{"formula": "NbInSn", "sg": "Cmce", "xc": "DFT (r2SCAN)", "formation energy [eV per atom]": -0.10}
{"formula": "orthorhombic La2TbTiO6", "sg": "Ibca, #73", "xc": "r2SCAN+U", "formation energy [eV per atom]": -3.57}
{"formula": "rhombohedral CaFe2(CO3)4", "sg": "R-3, #148", "xc": "r2SCAN+U", "formation energy [eV per atom]": -1.79}
{"formula": "ZnSi2O5", "sg": "P21/c", "xc": "DFT (r2SCAN)", "formation energy [eV per atom]": -2.66}